DFT results

Within r²SCAN, rhombohedral ScZrN2 (space group R-3m, no. 166) (spin-orbit: if heavy) is found to have a ρph(300 K) along the best-conducting direction (r2SCAN, SOC-corrected where applicable) of 13.16 μΩ-cm, a resistivity anisotropy ρ_max/ρ_min (r2SCAN, with any spin-orbit correction) of 1.07, a ρph(77 K) from Ziman's formula (r2SCAN, with any SOC correction) of 0.74 μΩ-cm, a phonon-limited TCR at 300 K of 0.475 % per K, a Drude relaxation time at 300 K (r2SCAN, with any spin-orbit correction) of 8.5 fs and a ħω_p (r2SCAN, incl. any SOC correction) of 6.55 eV.
Within r²SCAN, Y5Zr3N8 (space group R-3m) is found to have a ρph(300 K) along the best-conducting direction (r2SCAN, SOC-corrected where applicable) of 14.77 μΩ-cm.
VRh2 (space group Pnma) was studied in r²SCAN, where its ρph(300 K) along the best-conducting direction (r2SCAN, SOC-corrected where applicable) equals 60.49 μΩ-cm.
rhombohedral Pd3Se8 (space group R-3, no. 148) was studied in r²SCAN, where its ρph(300 K) along the best-conducting direction (r2SCAN, SOC-corrected where applicable) equals 94.67 μΩ-cm.